Computed values

We ran r2SCAN+rVV10//rev-vdW-DF2 on the reaction Al(C2H5)* → Al* + C2H5* on Al-terminated NiAl(100) (remark: this method puts whole depositions too far uphill) and found that its surface reaction energy ΔE, each adsorbate in its own cell is -0.33 eV.
We ran r2SCAN on r2SCAN+rVV10 geometries on the reaction As-As + HCl → As-Cl + H-As of one molecule with one As-As bond in As2Se3 with an amorphous structure (bond length 2.48 Å at one typical site, As under attack bonded to 2 Se and 1 As, leaving As to 2 Se and 1 As, inclined 97° and 102° to the bond) (remark: the same calculation in r2SCAN+rVV10 missed its lab check on reaction energies; a learned potential made the glass; the attacked bond doesn't fully break) and found that its reaction energy ΔE referenced to the isolated molecule and the bare glass, negative if favorable is 0.65 eV.
We ran optB88-vdW//rev-vdW-DF2 on the elementary step CH2CHCHCCH2* → CH2CCHCCH2* + H* on the Al/Cu-terminated η2-CuAl(001) surface, with cell axes ordered b < c < a (remark: not checked against measurements) and found that its surface reaction energy ΔE, each adsorbate in its own cell is 0.58 eV.
We ran rev-vdW-DF2 on the reaction Ru(Me-amd)2(CO)2* + O* → Ru(Me-amd)2(CO)* + CO2* on Ru(0001) (Me-amd: N,N'-dimethylacetamidinate) (remark: this method puts whole depositions too far uphill) and found that its surface reaction energy ΔE, each adsorbate in its own cell is 1.05 eV.